First-principles data

Sn3SiGe4C8 (space group Fmm2) was studied in PBEsol, where its formation energy equals 0.5 eV per atom.
Within PET-OMat-S (machine-learned potential), NbFeIrAl (space group F-43m) is found to have a formation energy of -0.5 eV per atom.
Within MACE-MPA-0 (machine-learned potential), ordered Hf0.25Zr0.5Ti0.25N (space group P-6m2) is found to have a volume of 11 Å³ per atom.
In substituting for Si in monoclinic Cu2SiS3 (space group Cc) (1 in 6) was studied in PBEsol, where its substitution energy equals 0.5 eV.